Calculated properties

1. a-InGaO (In:Ga = 3:1), O atom (bonded to 4 In; 3.26 Å from the defect) at an O vacancy (charge 0; the missing O was bonded to 4 In; nearest metals In at 1.5 Å, In at 2.2 Å, In at 2.2 Å, In at 2.5 Å and In at 3.7 Å): DFT-r2SCAN (remark: not checked against measurements; a learned potential made the glass; with the core hole its sign may differ) initial-state oxygen 1s core-electron binding energy minus its mean value in the film without defects -0.09 eV, O 1s binding energy shift in the initial-state approximation, relative to the same atom without the defect 0.16 eV
2. (111) face of bare palladium, ordered monolayer of the phosphonic acid C18H39O3P (R-PO(OH)2 → RPO3H* + ½ H2, R = octadecyl): r2SCAN+rVV10 on rev-vdW-DF2 geometries (remark: this kind of calculation missed its lab check; r2SCAN+rVV10's magnetism here may be an artefact; at one density or more, without spin, though the layer may be magnetic) grafting density σ with minimum energy per molecule (σ = 3.81, 4.36 or 5.09) 3.81 molecules/nm²